## monoclinic BaNdInO₄ (P2₁/c)
r²SCAN results
shear modulus: 48.3 GPa
Young's modulus (Y): 127 GPa
Poisson's ratio ν: 0.31
crystallographic density Dx: 6.83 g cm⁻³
bulk modulus B: 110 GPa
universal anisotropy index A^U: 0.41

## monoclinic NaTlUS₃ (P2₁/m)
r²SCAN+rVV10 results
μ_U: 1.88 Bohr magnetons

## Y4InTe2 (Cmcm)
r²SCAN+rVV10 results
N_4d(EF) of Y in states/(eV·Y atom): 0.90
N_5s(EF) of In in states/(eV·In atom): 0.008
N_5p(EF) of In in states/(eV·In atom): 0.21
N_5s(EF) of Te in states/(eV·Te atom): 0.006
N_5p(EF) of Te in states/(eV·Te atom): 0.053

## rhombohedral Nb₃Fe₈Pt (R3m)
r²SCAN results
heat of formation: -0.1 eV per atom

## orthorhombic Sc₂Pd₃In₅ (Cmc2₁)
r²SCAN results
V/N: 20 Å³ per atom

## trigonal ZrNb₃Sn₂C₂ (P3m1)
r²SCAN results
heat of formation: -0.6 eV per atom

## orthorhombic Ta₆NbAl (Cmmm)
r²SCAN results
Im ε_inter at ħω = 0.5 eV: 128
Im ε_inter at ħω = 0.75 eV: 72
Im ε_inter at ħω = 1 eV: 46
Im ε_inter at ħω = 1.25 eV: 41
Im ε_inter at ħω = 1.5 eV: 38
Im ε_inter at ħω = 2 eV: 22

## tetragonal Ca₂Ag₂In (P4/mbm)
r²SCAN results
mean Ca Bader volume: 14.8 Å^3
mean Ag Bader volume: 30.3 Å^3
mean In Bader volume: 35.4 Å^3

## cubic Na₆O(SO₄)₂ (Fm3̄m)
GW (G0W0 from r²SCAN) results
calculated smallest direct band-gap energy Eg,dir: 6.45 eV
QP weight at the VBM: 0.77
QP renormalization factor Z_CBM: 0.88

## trigonal KNaPaF₆ (P3̄)
r²SCAN shifted to the HSE06 gap results
RI at 589 nm (polarization ⊥ c): 1.49
refractive index along the c axis at 589 nm: 1.51

## tetragonal Pt₅GeSb (P4/mmm)
r²SCAN results
plasma frequency: 4.33 eV
root-mean-square Fermi velocity: 4.51 ×10⁵ m/s
resistivity–mean free path product (ρλ): 13.9 ×10⁻¹⁶ Ω m²
ħω_p,min: 3.92 eV
ωp,max: 5.05 eV
product of resistivity and electron mean free path along the most favourable axis: 10.7 ×10⁻¹⁶ Ω m²

## rhombohedral Tl₄AgNp₃S₈ (R3̄m)
r²SCAN+rVV10 results
distance between the nearest neptunium and sulfur atoms: 2.72 Å
distance between the nearest silver and sulfur atoms: 2.82 Å
distance between the nearest thallium and sulfur atoms: 3.15 Å